| compound | case | method | height of I relative to the top atomic plane of the clean surface [Å] | I displacement from the ideal lattice site [Å] | d_min(I–Mo) [Å] | d_min(I–Si) [Å] | q_Bader(I) [e] | maximum displacement of the host atoms [Å] |
|---|---|---|---|---|---|---|---|---|
| single I_Si substitution 0.6 Å below the Si-terminated (101̄1) surface of hexagonal MoSi₂ | I does not stay on-site when relaxed | rev-vdW-DF2 | 0.65 | 1.69 | 2.78 | 3.29 | -0.33 | 1.07 |